DFT results

r²SCAN+rVV10 run on perovskite-phase CaTiO3 with Sn occupying 2 of the Ti sites in 8 formula units, single quasirandom configuration, fully relaxed at zero pressure (remark: not checked against measurements) finished: ΔE vs. 0.75 CaTiO3 (perovskite) + 0.25 CaSnO3 (perovskite) = 33.5 meV per formula unit